## tetragonal BaTiO3(100)/IrP3(100) heterojunction
r2SCAN+rVV10 with HSE06 band edges results
VBO (BaTiO3 relative to IrP3): -2.51 eV
CBO (BaTiO3 relative to IrP3): 0.08 eV

## crystalline Zr electrode on a-Al2O3, interfacial oxygen 4.5 nm⁻²
r²SCAN results
remark: a learned potential made the glass; this method failed its lab check
effective work function: 3.550 eV

## film of YNiSb(100) on La2SiO5(010)
r2SCAN+rVV10 results
W_sep: 0.90 J m⁻²
shortest distance across the interface: 1.91 angstrom
interface dipole potential step ΔV: 0.90 eV

## SiC2N4(100) covered by ScSb(100)
r2SCAN+rVV10 with HSE06 band edges results
remark: this method failed a lab check: a barrier's change between two metals on one substrate
Schottky barrier height for electrons: 3.70 eV
Schottky barrier height for holes: 1.87 eV

## largely disordered Ti3Sc electrode on a-HfO2, interfacial oxygen 4.5 nm⁻²
r²SCAN results
remark: a learned potential made the glass; this method failed its lab check
effective work function: 3.523 eV

## film of hexagonal BN(0001) on TaC(100)
r2SCAN+rVV10 results
remark: an idealized interface; this method failed its lab check
frozen-ion A/C of the interface: 1.7 m²/F
extra SiO₂-equivalent thickness with electronic screening only: 0.6 angstrom

## VSi2/Si(100), with Mo segregated at the interface
r2SCAN with HSE06 band edges results
remark: this method failed its lab check
Schottky barrier height for electrons: 0.71 eV
Schottky barrier height for holes: 0.41 eV

## film of SrMoO4(001) on Bi2OS2(001)
r2SCAN+rVV10 results
W_sep: 0.56 J m⁻²
shortest distance across the interface: 2.75 angstrom
interface dipole potential step ΔV: -0.02 eV

## In(101)/δ-MoN-type MoN(10−10) stack
r2SCAN+rVV10 results
W_sep: 1.17 J m⁻²
work of adhesion W_ad (at most 2γ_metal): 1.03 J m⁻²
equilibrium wetting angle θ_eq: 0 deg
interfacial distance: 2.12 angstrom

## interface of β-Al0.5Ga1.5O3 with β-Al1.25In0.5Ga0.25O3, strained to β-Al0.5Ga1.5O3 (001)
a dielectric-dependent hybrid+SOC results
remark: this method failed a lab check: barrier for holes
VBO (β-Al0.5Ga1.5O3 relative to β-Al1.25In0.5Ga0.25O3): 0.016 eV

## ScNi/InGaP2(001)
r2SCAN with HSE06 band edges results
remark: this method failed its lab check
Schottky barrier height for electrons: 0.47 eV
Schottky barrier height for holes: 1.27 eV

## I-42d CaGeN2(110) on Fd-3m C(110)
r2SCAN+rVV10 results
shortest distance across the interface: 1.47 angstrom